## alpha-Al2O3 (space group R-3c), Ge on Al's site next to Hf on Al's site, charge -2, atom: Al with 3 O at 1.79 Å, 2.5 Å from the defect
r²SCAN results
Bader charge of Al (ground state): 2.42 e
change in the Bader charge of Al (from the perfect crystal): -0.10 e

## amorphous In-Ga-Zn oxide (In:Ga:Zn = 5:1:6), O atom (bonded to 2 In and 2 Zn; 3.83 Å from the defect) at interstitial H (charge -1; as a hydroxyl; nearest metals Zn at 2.4 Å, Zn at 2.4 Å, In at 2.6 Å, In at 2.7 Å and Ga at 3.1 Å)
HSE06 on r²SCAN geometries results
remark: such values missed their lab check; a learned potential made the glass; it may ionize in a larger cell; metals trap two of the electrons, and in HSE06 such forms are almost never as stable as charge +1
quadrupole coupling C_Q of ¹⁷O: -2.10 MHz

## amorphous InZnO_x (In/Zn = 1/2), O atom (neighbours Zn at 1.93 Å (which has 4 O), Zn at 2.01 Å (5 O), Zn at 2.10 Å (4 O), In at 2.14 Å (5 O); 2.03 Å from the defect) at an O vacancy (charge +2; the missing O was bonded to 2 In and 2 Zn; nearest metals In at 2.4 Å, In at 2.4 Å, Zn at 2.5 Å, Zn at 2.5 Å and Zn at 2.8 Å)
r²SCAN results
remark: not checked against measurements; a learned potential made the glass; includes a lasting rearrangement of the glass; without the cell's charged background, about 0.2 eV higher per unit of positive charge; with the core hole its sign may differ
initial-state O 1s binding-energy shift (relative to its element's mean in the defect-free film): 0.61 eV
initial-state O 1s binding-energy shift (relative to the same atom without the defect): 0.69 eV

## amorphous Ga-Zn oxide (Ga:Zn = 5:1), O atom (bonded to 2 Ga and 1 Zn; 2.53 Å from the defect) at an O vacancy holding two H (charge 0; as two H on metals; the missing O was bonded to 3 Ga; nearest metals Ga at 1.8 Å, Ga at 2.1 Å, Ga at 2.2 Å, Ga at 3.1 Å and Zn at 3.4 Å)
r²SCAN results
remark: such values missed their lab check; a learned potential made the glass
quadrupole coupling C_Q of ¹⁷O: 5.32 MHz
field-gradient asymmetry η: 0.76

## monoclinic hafnium dioxide, Nb_Hf-Al_Hf, most stable configuration of each charge state
HSE results
remark: the supercell may bias an open shell's anisotropy; its two charges lie on unlike sites or axes; not checked against measurements
transition level above the valence band top at a hydrostatic volume change of -1.5% (0/-1): 4.160 eV
transition level above the valence band top at a hydrostatic volume change of +1.5% (0/-1): 4.069 eV
transition level above the valence band top at -2% biaxial strain in the (001) plane (0/-1): 4.260 eV
transition level above the valence band top at +2% biaxial strain in the (001) plane (0/-1): 4.035 eV
transition level above the valence band top at -1% strain under uniaxial stress along [100] (0/-1): 4.164 eV
transition level above the valence band top at +1% strain under uniaxial stress along [100] (0/-1): 4.047 eV

## SiOCN (amorphous, 11 at% H, model formula Si₄₀O₄₀N₁₈C₁₀H₁₄), reaction Si-O + HCl → Si-Cl + H-O of one molecule with one Si-O bond, at one 1.66 Å bond picked as typical, with the attacked Si bonded to 2 O, 1 N and 1 C, and the leaving O to 2 Si at an angle of 120° to the bond, in the product
r²SCAN+rVV10 results
remark: the glass is a bond-switching model
Bader charge of the attacked Si: 3.00 e
Bader charge of the leaving O: -1.45 e
Bader charge of the molecule's Cl: -0.77 e
Bader charge of the transferred H: 0.64 e

## dissociation of adsorbed ZnI into adsorbed Zn and I on Mo(110)
harmonic transition-state theory on RPBE//rev-vdW-DF2 results
remark: a bond is so stretched that an adsorbate may be little more than its pieces
log10 of the forward rate constant in s⁻¹ (200 °C): 12.2
log10 of the forward rate constant in s⁻¹ (300 °C): 12.2
log10 of the forward rate constant in s⁻¹ (400 °C): 12.2

## 2nd TS for Si-O cleavage with HF₂⁻(aq) as the etching species and the Si(OSiH₃)F₂-OSiH₃ cluster standing in for SiO₂, 6 further explicit waters, etchant at 1 mol/L, associative path; at this point: Si-F forms and H transfer
ωB97M-V/SMD//B3LYP-D4 results
Si-O Wiberg bond order (bond to the leaving group): 0.65
intrinsic atomic orbital charge on the central Si: 1.97 e
intrinsic atomic orbital charge on the leaving O: -1.03 e
Si-F Wiberg bond order (forming bond): 0.10